Calculated properties

compound, space group, system, functional, remark, result
Ag2SrGeSi (1 0 0), No. 107, 8.7 Å film, GGA-PBEsol, -, surface energy 1.0 J/m2
FeMnLaSi2 (1 0 0), No. 119, 7.9 Å film, HSEsol, -, density of states within about 0.2 eV of the Fermi level 0.367 states/eV per atom; spin polarisation near the Fermi level 7.48 %; largest spin moment on one atom 3.922 μB
Cd4HgZn3Se8, P3m1, "Sb substituting for Se (site 4 of 8), 1 in 24", HSE, -, calculated gap between filled and empty levels 0.000 eV
CoPdNi2, I-4m2, "(100) surface, 8.9 Å film", EAM (force field), -, surface energy 1.8 J/m2
MgCd5S2Te4, P3m1, "P substituting for Te (site 3 of 4), 1 in 12", GGA-PBEsol, -, calculated gap between filled and empty levels 0.000 eV
NiSi (1 0 0), No. 59, 8.8 Å film, WC, doubtful: it includes the strain energy of another functional's geometry, surface energy 1.7 J/m2
Cu2SrO3, No. 65, -, r2SCAN+D3(BJ), -, density of states within about 0.4 eV of the Fermi level 0.304 states/eV per atom
BiInAuNi3, No. 156, "indium-site lead, 1 in 6", GGA-PBEsol, -, substitution energy 0.9 eV